First-principles data

We ran dielectric-dependent r2SCAN hybrid on r2SCAN geometries on 90° Shockley partial dislocation with an Pt interstitial in Si (Fd-3m) (Burgers vector 1/6⟨112⟩, line along ⟨110⟩, glide plane (111), core structure: glide set, with the double-period reconstruction, one defect per 15.4 Å of line) (remark: the same calculation in r2SCAN missed its lab check) and found that its binding energy to the dislocation in charge state 0 (positive = attractive) is 1.24 eV.